| formula | symmetry | case | theory | result |
|---|---|---|---|---|
| Rb3PuBr7 | Cm | - | r2SCAN+U | average volume per atom 40.7 Å³/atom |
| La2Au4ZnSn | P-3m1 | - | r²SCAN | imaginary part of the interband dielectric function at 3 eV 10; imaginary part of the interband dielectric function at 5 eV 6.8 |
| KNaCmNbO5 | P4/nmm | - | r²SCAN | average QTAIM atomic volume of K 20.1 Å^3; average QTAIM atomic volume of Na 8.1 Å^3; mean atomic basin volume of curium from Bader analysis 16.9 Å^3; average QTAIM atomic volume of Nb 10.3 Å^3; average QTAIM atomic volume of O 15.9 Å^3 |
| RbAlThS4 | P21/m | - | r2SCAN+rVV10 | energy separation between the two highest valence bands 0.38 eV |
| C18H17ClFNOS | P21 | - | r2SCAN+rVV10 | C 2p orbital occupancy per atom 2.8; centroid of the occupied C 2p PDOS (E_VBM = 0) -5.45 eV; H 1s orbital occupancy per atom 0.7; centroid of the occupied H 1s PDOS (E_VBM = 0) -6.12 eV; O 2p orbital occupancy per atom 4.6; centroid of the occupied O 2p PDOS (E_VBM = 0) -4.46 eV |
| TaNb6Zn | Amm2 | - | r²SCAN | energy width ΔE of the hyperbolic window 0.00 eV; interband ε_2 averaged over 800–2500 nm 59 |
| PbInCl3 | R-3 | - | r2SCAN+rVV10 shifted to the HSE06 gap | direct absorption edge (α = 1 μm⁻¹) 3.26 eV; calculated absorption threshold measured from the band-gap energy 0.25 eV; direct absorption edge (α = 10 μm⁻¹) 3.41 eV; direct absorption coefficient at 589 nm 0.00 per μm; limiting efficiency of a 0.5-micrometre-thick solar cell based on the direct absorption spectrum 2.3 % |
| Sr3Si8P14 | P21/c | - | r²SCAN | single-crystal elastic constant C44 44.6 GPa; single-crystal elastic constant C55 30.8 GPa; single-crystal elastic constant C66 37.7 GPa; single-crystal elastic constant C15 -3.4 GPa; single-crystal elastic constant C25 -6.6 GPa; single-crystal elastic constant C35 -1.8 GPa |
| KSr2LaSe4 | P2/m | - | r2SCAN+rVV10 | DOS effective mass m_d* of the conduction band 0.74 m0; effective density of states in the conduction band at 300 K 1.6e+19 cm⁻³; E_CB2 − E_CB1 1.22 eV; hole effective mass m_h* 1.1 m0; hole DOS mass m_dh 1.6 m0; effective density of states in the valence band at 300 K 5.3e+19 cm⁻³ |
| Ti2MnPt | P4/mmm | - | r²SCAN | imaginary part of the interband dielectric function at 0.5 eV 88; imaginary part of the interband dielectric function at 0.75 eV 61; imaginary part of the interband dielectric function at 1 eV 39; imaginary part of the interband dielectric function at 1.25 eV 23; imaginary part of the interband dielectric function at 1.5 eV 17; imaginary part of the interband dielectric function at 2 eV 14 |
| La2RhPtZn4 | Amm2 | - | r²SCAN | bulk modulus K 77 GPa |
| La7S | Cmcm | - | r²SCAN | net spin moment 0.01 Bohr magnetons per atom |
| ZnGa2Te4 | P-42m | - | r2SCAN+rVV10 shifted to the HSE06 gap | calculated absorption threshold measured from the band-gap energy 0.18 eV; direct absorption edge (α = 10 μm⁻¹) 2.46 eV; direct absorption coefficient at 589 nm 5.0 per μm; limiting efficiency of a 0.5-micrometre-thick solar cell based on the direct absorption spectrum 26.7 % |
| Ti4IrC2 | Cmcm | - | r²SCAN | formation energy from the elements -0.86 eV atom⁻¹ |
| Ni4IrPt5 | P4/mmm | 193Ir Mössbauer resonance | r²SCAN | isomeric shift of iridium referred to Ir metal -0.43 mm/s |
| CsPa(AsO4)2 | P-3m1 | - | r²SCAN | DOS effective mass m_d* of the conduction band 22 m0; effective density of states in the conduction band at 300 K 2.6e+21 cm⁻³; E_CB2 − E_CB1 0.31 eV; hole effective mass m_h* 3.8 m0; hole DOS mass m_dh 6.1 m0; effective density of states in the valence band at 300 K 3.7e+20 cm⁻³ |
| VFeIrPt | Pmmm | - | r²SCAN | single-crystal elastic constant C44 210 GPa; single-crystal elastic constant C55 171 GPa; single-crystal elastic constant C66 154 GPa |
| VNiPt4 | C2/m | - | r²SCAN | mean net atomic charge of V from Bader analysis 1.41 e; mean net atomic charge of Ni from Bader analysis 0.36 e; mean net atomic charge of Pt from Bader analysis -0.44 e |
| YAg7Al5 | Imm2 | - | r²SCAN | reflectance at 450 nm 60 %; reflectance at 550 nm 61 %; reflectance at 633 nm 61 %; reflectance at 650 nm 61 % |
| Na4Ag2SbP | Amm2 | - | r²SCAN | principal component of the electric field gradient at the phosphorus site -2.09 ×10²¹ V/m²; η of the EFG at P 0.07 |
| KPN2 | I-42d | - | r²SCAN | average volume per atom 12.4 Å³/atom |
| CeIrSi2 | Cmcm | - | r²SCAN | average volume per atom 18.6 Å³/atom |
| β-MoSi2 | P6222 | - | r²SCAN | m_e* 0.45 m0 |
| Pd7SnAs2 | I4/mmm | - | r²SCAN | plasma frequency 4.08 eV; square root of the mean-square Fermi velocity 4.21 ×10⁵ m/s; resistivity–mean free path product (ρλ) 14.7 ×10⁻¹⁶ Ω m²; minimum plasma frequency 3.56 eV; max. plasma freq. 4.31 eV; ρλ product along the best axis 12.4 ×10⁻¹⁶ Ω m² |
| GdCoSi3 | I4mm | - | r²SCAN | reflectance at 450 nm 53 %; reflectance at 550 nm 54 %; reflectance at 633 nm 56 %; reflectance at 650 nm 57 % |
| Ba2Zn3Al | Cm | - | r²SCAN | imaginary part of the interband dielectric function at 3 eV 11; imaginary part of the interband dielectric function at 5 eV 3.9 |
| Sc5Pd6Zn | Immm | - | r²SCAN | mean net atomic charge of Sc from Bader analysis 1.61 e; mean net atomic charge of Pd from Bader analysis -1.37 e; mean net atomic charge of Zn from Bader analysis 0.17 e |
| TlCr4VS8 | Cm | - | HSE06 | calculated minimum direct band gap 2.02 eV; calculated band gap in the presence of spin-orbit coupling 2.00 eV |
| Sm(CN2)Cl | P21/m | - | r²SCAN | formation energy from the elements -1.40 eV atom⁻¹ |
| LaCu2GeN | Cmcm | - | r²SCAN | σ_abs/V for a small spherical nanoparticle in water at λ = 400–700 nm 21 μm²/μm³; σ_abs/V for a small spherical nanoparticle in water at λ = 700–1350 nm 9.5 μm²/μm³ |
| C16H32N6NiO14 | P-1 | - | r2SCAN+rVV10 | net spin moment 0.03 Bohr magnetons per atom |
| HgPd4F12 | I4/mmm | - | r²SCAN | Hg 5d orbital occupancy per atom 9.9; mercury 5d band centre (filled states only, Fermi level at zero) -5.40 eV; Pd 4d orbital occupancy per atom 8.1; palladium 4d band centre (filled states only, Fermi level at zero) -2.57 eV; F 2p orbital occupancy per atom 5.6; fluorine 2p band centre (filled states only, Fermi level at zero) -4.40 eV |